crystal  space group  case  functional  calculated minimum direct band gap [eV]
SnCSi$_{2}$O$_{8}$  P3m1  -  GGA-PBE  2.656
Pb2HfTiO6  P4mm  -  GGA-PBE  2.889
Ga6AlP2As5  R3m  +1% uniaxial strain along [0001]  DFT-LDA  0.683
ordered GeS$_{0.25}$Se$_{0.5}$Te$_{0.25}$  Pm  biaxial ε$_{∥}$ = -2%, (001) plane  PBE0@PBE  1.650